* layered perovskite strontium pyroniobate (Cmc21, no. 36): DFT (PBE) formation energy from the elements -2.94 eV atom⁻¹
* C-type scandia: DFT (PBE) formation energy from the elements -3.54 eV atom⁻¹; vs expt.: formation enthalpy -1909.9 kJ/mol (298 K)
* hafnium germanate (HfGeO4) (I41/a, no. 88): r2SCAN+rVV10 formation energy from the elements -2.90 eV atom⁻¹
* GdAg2 (I4/mmm): DFT (PBE) formation energy from the elements -0.30 eV atom⁻¹